{"compound": "Ba2CdB2O6", "space_group": "C2/m", "system": "+3% uniaxial strain along [010]", "method": "r2SCAN+rVV10", "E_strain [meV atom⁻¹]": 6.044, "stress along the uniaxial loading direction (positive for tension) [GPa]": 4.778}
{"compound": "YAl3O6", "space_group": "R3", "system": "+2.25% uniaxial strain along [0001]", "method": "SCAN+rVV10", "E_strain [meV atom⁻¹]": 4.123, "stress along the uniaxial loading direction (positive for tension) [GPa]": 6.507}
{"compound": "AlGaN2 (aluminum gallium nitride)", "space_group": "No. 160", "system": "+1.6% biaxial strain in the (0001) plane", "method": "DFT (PBEsol)", "E_strain [meV atom⁻¹]": 7.834, "mean in-plane stress σ_∥ (positive = tensile) [GPa]": 6.991}
{"compound": "C40 CrSi2", "space_group": "P6222", "system": "-3% biaxial strain in the (0001) plane", "method": "BLYP", "E_strain [meV atom⁻¹]": 24.88, "mean in-plane stress σ_∥ (positive = tensile) [GPa]": -11.39}
{"compound": "Ta-Ru compound Ta5Ru", "space_group": "No. 12", "system": "-3% uniaxial strain along [010]", "method": "PET-OMat-S (machine-learned potential)", "E_strain [meV atom⁻¹]": 8.915, "stress along the uniaxial loading direction (positive for tension) [GPa]": -5.490}
{"compound": "LiNbO3-type ZnTiO3", "space_group": "R3c", "system": "-1.5% biaxial strain in the (0001) plane", "method": "rigid-ion Morse (force field)", "E_strain [meV atom⁻¹]": 5.965, "mean in-plane stress σ_∥ (positive = tensile) [GPa]": -6.406}
{"compound": "GaB2N2P", "space_group": "No. 119", "system": "-1% biaxial strain in the (110) plane", "method": "SevenNet-0 (machine-learned potential)", "remark": "doubtful: it relaxed to a cell whose proportions differ from the given one's by over 8%", "E_strain [meV atom⁻¹]": 1.286, "mean in-plane stress σ_∥ (positive = tensile) [GPa]": -2.121}
{"compound": "In4GaPAs4", "space_group": "No. 160", "system": "+4.5% biaxial strain in the (0001) plane, other dimensions held", "method": "PET-OMat-S (machine-learned potential)", "E_strain [meV atom⁻¹]": 39.37, "mean in-plane stress σ_∥ (positive = tensile) [GPa]": 4.495}
{"compound": "CsLiMnTe2 (cesium lithium manganese telluride)", "space_group": "No. 119", "system": "+0.8% biaxial strain in the (001) plane", "method": "SevenNet-0 (machine-learned potential)", "remark": "not the ground state", "E_strain [meV atom⁻¹]": 0.396, "mean in-plane stress σ_∥ (positive = tensile) [GPa]": 0.229}
{"compound": "tellurantimony (antimony telluride)", "system": "+1.6% uniaxial strain along [1-100], other dimensions held", "method": "DFT (LDA)", "E_strain [meV atom⁻¹]": 2.085, "stress along the uniaxial loading direction (positive for tension) [GPa]": 1.303}
{"compound": "zinc-blende magnesium selenide", "system": "+2.4% biaxial strain in the (111) plane, other dimensions held", "method": "DFT (r2SCAN)", "E_strain [meV atom⁻¹]": 10.53, "mean in-plane stress σ_∥ (positive = tensile) [GPa]": 2.592}
{"compound": "2H-tungsten ditelluride", "system": "-1% uniaxial strain along [0001]", "method": "rev-vdW-DF2", "E_strain [meV atom⁻¹]": 0.424, "stress along the uniaxial loading direction (positive for tension) [GPa]": -0.499}
{"compound": "GaAl2P2Sb", "space_group": "No. 119", "system": "-3.6% uniaxial strain along [001], other dimensions held", "method": "DFT (PBEsol)", "E_strain [meV atom⁻¹]": 10.88, "stress along the uniaxial loading direction (positive for tension) [GPa]": -4.090}
{"compound": "Ba3OS2", "space_group": "P-3m1", "system": "+0.8% uniaxial strain along [1-100]", "method": "LAK", "E_strain [meV atom⁻¹]": 0.241, "stress along the uniaxial loading direction (positive for tension) [GPa]": 0.366}
{"compound": "beta-tin", "system": "-2.4% uniaxial strain along [100]", "method": "PET-OMat-S (machine-learned potential)", "E_strain [meV atom⁻¹]": 0.629, "stress along the uniaxial loading direction (positive for tension) [GPa]": -0.390}
{"compound": "BaSr2ZnSi2O8", "space_group": "No. 164", "system": "-2.25% biaxial strain in the (11-20) plane, other dimensions held", "method": "PET-OMat-S+D3(BJ) (machine-learned potential)", "E_strain [meV atom⁻¹]": 12.02, "mean in-plane stress σ_∥ (positive = tensile) [GPa]": -6.848}
{"compound": "3R graphite (carbon)", "system": "-3.6% biaxial strain in the (0001) plane, other dimensions held", "method": "r2SCAN+rVV10", "E_strain [meV atom⁻¹]": 100.5, "mean in-plane stress σ_∥ (positive = tensile) [GPa]": -55.41}
{"compound": "stannite Cu2HgGeS4", "space_group": "No. 121", "system": "-0.75% uniaxial strain along [110]", "method": "DFT (PBEsol)", "E_strain [meV atom⁻¹]": 0.293, "stress along the uniaxial loading direction (positive for tension) [GPa]": -0.646}
{"compound": "chalcopyrite zinc tin arsenide", "space_group": "No. 122", "system": "+1% biaxial strain in the (001) plane, other dimensions held", "method": "PET-MAD-S 1.6 (machine-learned potential)", "E_strain [meV atom⁻¹]": 1.915, "mean in-plane stress σ_∥ (positive = tensile) [GPa]": 1.208}
{"compound": "magnesium cyanamide (MgCN2)", "space_group": "No. 166", "system": "-2% uniaxial strain along [11-20]", "method": "PET-MAD-S 1.6 (machine-learned potential)", "E_strain [meV atom⁻¹]": 1.713, "stress along the uniaxial loading direction (positive for tension) [GPa]": -2.623}
{"compound": "ZrPtS3Te", "space_group": "No. 156", "system": "+1% biaxial strain in the (0001) plane", "method": "rVV10", "E_strain [meV atom⁻¹]": 1.942, "mean in-plane stress σ_∥ (positive = tensile) [GPa]": 1.349}
{"compound": "MgHg3S2Te2", "space_group": "Pm", "system": "+1.6% biaxial strain in the (001) plane", "method": "SG4", "E_strain [meV atom⁻¹]": 2.653, "mean in-plane stress σ_∥ (positive = tensile) [GPa]": 0.922}
{"compound": "ferroelectric orthorhombic zirconia", "system": "+3.6% shear strain between [001] and [010]", "method": "PET-OMAD-S (machine-learned potential)", "E_strain [meV atom⁻¹]": 3.621, "τ_shear [GPa]": 2.828}
{"compound": "RbHgScF6 (rubidium mercury scandium fluoride)", "space_group": "No. 149", "system": "-2.4% uniaxial strain along [11-20]", "method": "DFT (r2SCAN)", "E_strain [meV atom⁻¹]": 0.761, "stress along the uniaxial loading direction (positive for tension) [GPa]": -0.501}
{"compound": "BiSb3S4Te2", "space_group": "No. 8", "system": "+2% uniaxial strain along [010], other dimensions held", "method": "r2SCAN+D3(BJ)", "E_strain [meV atom⁻¹]": 3.030, "stress along the uniaxial loading direction (positive for tension) [GPa]": 1.726}
{"compound": "YAlO3", "space_group": "Imma", "system": "-3% uniaxial strain along [100], other dimensions held", "method": "SCAN+rVV10", "E_strain [meV atom⁻¹]": 13.10, "stress along the uniaxial loading direction (positive for tension) [GPa]": -13.69}
{"compound": "FrCdCl3 (francium cadmium chloride)", "space_group": "No. 221", "system": "+2.25% shear strain between [110] and [001]", "method": "PBEsol+D3(BJ)+SOC", "E_strain [meV atom⁻¹]": 0.676, "τ_shear [GPa]": 0.350}
{"compound": "MoSSe", "space_group": "Cm", "system": "+2.25% biaxial strain in the (100) plane, other dimensions held", "method": "CHGNet 0.3.0+D3(BJ) (machine-learned potential)", "E_strain [meV atom⁻¹]": 14.34, "mean in-plane stress σ_∥ (positive = tensile) [GPa]": 4.951}
{"compound": "full-Heusler Co2FeAl", "system": "+0.75% uniaxial strain along [111]", "method": "SevenNet-0 (machine-learned potential)", "E_strain [meV atom⁻¹]": 0.472, "stress along the uniaxial loading direction (positive for tension) [GPa]": 1.723}
{"compound": "SrMg2N2 (strontium magnesium nitride)", "space_group": "No. 164", "system": "+2% biaxial strain in the (0001) plane", "method": "PET-OMAD-S+D3(BJ) (machine-learned potential)", "E_strain [meV atom⁻¹]": 7.587, "mean in-plane stress σ_∥ (positive = tensile) [GPa]": 4.195}
{"compound": "cubic TiS2", "space_group": "Fd-3m", "system": "+4.5% shear strain between [110] and [001]", "method": "DFT (LDA)", "E_strain [meV atom⁻¹]": 4.880, "τ_shear [GPa]": 1.935}
{"compound": "gamma-tellurium dioxide", "system": "+4.5% shear strain between [010] and [001]", "method": "DFT (LDA)", "remark": "doubtful: it relaxed to a cell whose proportions differ from the given one's by over 8%", "E_strain [meV atom⁻¹]": 5.077, "τ_shear [GPa]": 2.593}